{"compound": "Rh", "space_group": "Fm-3m", "system": "free-standing 0.4 nm thick (110) film, 3 atomic layers, 300 K, current along [001]", "method": "r²SCAN", "remark": "not checked against measurements; magnetic here, unlike the bulk, perhaps spuriously; functionals differ widely on its moments", "ballistic conductance per unit width [G₀/nm]": 7.97, "Sharvin conductance per unit area [×10¹⁵ S/m²]": 1.53, "ballistic conductance per unit area relative to bulk": 0.644, "conductivity normalised by its bulk value at the same constant τ": 0.400, "percentage of ballistic conductance carried by majority-spin electrons [%]": 59}